DFT results

optB88-vdW//r2SCAN+rVV10 run on Ru(0001), with a full layer of H in fcc hollows, reaction Hf(NMe2)4 → HfC8H24N4(H)* (in which its N bonds to the surface's H, with what it took from the surface in brackets; Hf(NMe2)4 = tetrakis(dimethylamido)hafnium), 1.01 nm² cell (remark: not checked against measurements) finished: reaction energy from the separated reactants to the adsorbed products, with the surface annealed = -1.60 eV
optB88-vdW//r2SCAN+rVV10 run on a-SiO2 (4.1 OH/nm²), reaction O-H* + Cu(hfac)2 → O-Cu(hfac)* + Hhfac (Cu(hfac)2 = bis(hexafluoroacetylacetonato)copper) at a full inhibitor layer of (dimethylamino)trimethylsilane (bound by SiMe3(NMe2) + H* → SiC3H9* + C2H7N; 2.8 per nm²), less one molecule per cell,, 1.45 nm² cell (remark: not checked against measurements; an unconfirmed saddle; one patch of a glass that a learned potential made; the slab has a lower form) finished: apparent barrier (transition state vs. separated reactants) = -0.02 eV, activation barrier from the adsorbed state = 1.28 eV, ΔE‡ shift of the TS level by the inhibitor (inhibited − uninhibited, best site on each) = 0.56 eV
r2SCAN+rVV10 run on bare TiN(100) surface, reaction [C4H10O3P]* + Mo(CO)6 → [C4H10O3P]Mo(CO)5* + CO at a full inhibitor layer of butylphosphonic acid (bound by BuPO3H2 → PC4H10O3* + ½ H2; 5.6 per nm²), less one molecule per cell,, 1.78 nm² cell (remark: not checked against measurements; from a constrained structure, not a true saddle) finished: apparent barrier (transition state vs. separated reactants) = 3.25 eV
transition-state theory on ωB97M-V//r2SCAN+rVV10 run on a-HfO2 (6.7 OH/nm²), HfCl4 adsorbed on a full inhibitor layer of dichlorodimethylsilane (bound by SiMe2Cl2 + H* → SiC2H6Cl* + HCl; 3.3 per nm²), 1.19 nm² cell (remark: not checked against measurements; one patch of a glass that a learned potential made; with estimated vibrations) finished: Ea(molecular desorption, 250 °C) in the Arrhenius rate law = 0.80 eV, log10 of the first-order rate constant for molecular desorption in s⁻¹ at 150 °C = 8.7, log10 of the first-order rate constant for molecular desorption in s⁻¹ at 250 °C = 10.5, log10 of the first-order rate constant for molecular desorption in s⁻¹ at 350 °C = 11.8
r2SCAN+rVV10 run on W (110), bare, reaction C6H6N* + NH3 → aniline + NH2* at a full inhibitor layer of aniline (bound by aniline → C6H6N* + ½ H2; 2.7 per nm²), 1.48 nm² cell finished: partial charge of the reacting H atom at the transition state from Bader analysis = 0.51 e
transition-state theory on optB88-vdW//r2SCAN+rVV10 run on Cu (111), bare, reaction RuO4 → RuO3* + O* at a full inhibitor layer of isopropanol (bound by iPrOH → C3H7O* + ½ H2; 3.4 per nm²), less one molecule per cell,, 1.48 nm² cell, gas at 10 Pa (remark: not checked against measurements; with estimated vibrations) finished: Arrhenius activation energy of the reaction from the adsorbed state at 250 °C = 0.69 eV, log10 of the rate constant from the adsorbed state in s⁻¹ at 250 °C = 6.5, lg(k_rev/s⁻¹), T = 250 °C = 9.3, log10 of the gross forward rate per site in s⁻¹ at 250 °C, not corrected for the reverse reaction = 4.3